DFT results

Crystal  Space group  System  Method  Remark  Surface energy [J m-2]
NiTi2O5 (nickel titanium oxide)  #63  (001) surface plane, thickness t = 9.8 Å  r2SCAN  -  1.4
Nb2V2C3 (niobium vanadium carbide)  #12  (001) surface plane, thickness t = 14.9 Å  HSE06  doubtful: it includes the strain energy of another functional's geometry  2.4
MgTi2C (magnesium titanium carbide)  #194  (11-20) surface plane, thickness t = 7.7 Å  PET-OMAD-S (machine-learned potential)  -  2.2
HfAsP  #129  (100) surface plane, thickness t = 7.2 Å  r2SCAN  -  1.5
ScTaO4 (scandium tantalum oxide)  #4  (001) surface plane, thickness t = 5.1 Å  MACE-MPA-0 (machine-learned potential)  -  1.5
K2HSBr  #11  (010) surface plane, thickness t = 14.4 Å  HSE06  -  0.2
Cu5In intermetallic  #189  (10-10) surface plane, thickness t = 4.0 Å  SG4  doubtful: it includes the strain energy of another functional's geometry  1.7
BaMgF4 (barium magnesium fluoride)  #36  (010) surface plane, thickness t = 21.9 Å  r2SCAN  -  0.4